First-principles data

Task: estimate the GAM result for CdSnAsSb in Cm, no. 8.
Answer: average volume per atom 34.8 Å^3/atom

Q: What does r2SCAN meta-GGA give for LiCuGa2Se4 in I-42m (+1% uniaxial strain along [100]) (remark: without LO-TO splitting)?
A: The highest phonon wavenumber at q = 0 (without LO–TO splitting) is 380 1/cm.

Q: What does r2SCAN meta-GGA give for Zr5Ru in Cmmm, no. 65?
A: The E_form is -0.21 eV/atom.

Q: What does DFT (PBEsol) give for Au3NbTe4 in P-43m?
A: The lowest zone-centre optic mode frequency (negative when imaginary) is 37.77 1/cm and the optical anisotropy Δn (ne − no) is 0.000.